DFT results

Within AMSET (on r2SCAN's bands), Ba4P2S (I-42d) (light: lamp, lifetime: 1, gap: HSE06, bands: semilocal) is found to have a mobility of electrons in the cell of 21.1 cm²/(V s) and a mobility of holes in the cell of 9.0 cm²/(V s).